Simulation summary

At the r²SCAN level, Ba$_{2}$PdWO$_{6}$ (space group No. 139) (without spin polarization) shows a ρ of 7.63 g/cc and a cohesive energy of 5.73 eV/atom.
According to r²SCAN+rVV10, NaFeS$_{2}$ (space group No. 1) has a ρ of 2.67 g/cc, a ΔE vs. competing phases of 83 meV per atom and a cohesive energy of 3.88 eV/atom.
At the r²SCAN level, Al$_{2}$(CN$_{2}$)$_{3}$ (space group No. 12) shows a ρ of 2.49 g/cc, a ΔE vs. competing phases of 96 meV per atom and a cohesive energy of 5.84 eV/atom.
At the r²SCAN level, RuSi$_{4}$P$_{4}$ (space group No. 1) shows a ρ of 3.70 g/cc, a ΔE vs. competing phases of -76 meV per atom and a cohesive energy of 4.69 eV/atom.